Computed values

formula & space group & functional & ΔE$_f$ [eV atom⁻¹] \\
\hline
Ga2Ge7 & R-3m & DFT (PBEsol) & 0.02 \\
RbK5Si6B18 & Cm & DFT (r2SCAN) & -0.08 \\
triclinic SiAs$_2$Se$_7$ & P$\bar{1}$, #2 & r²SCAN+rVV10 & -0.20 \\
monoclinic SbAsS$_3$ & P2$_1$/c, #14 & r²SCAN+rVV10 & -0.22 \\
monoclinic CuAuO(SeO$_3$) & P2$_1$/c, #14 & r²SCAN+rVV10 & -0.57 \\
Na2CrTe2 & Pnnm & DFT (r2SCAN) & -0.77 \\
SrGeO2 & P-1 & DFT (r2SCAN) & -2.32 \\
tetragonal Mn$_2$GaPo & P4/nmm, #129 & DFT (r2SCAN) & -0.19 \\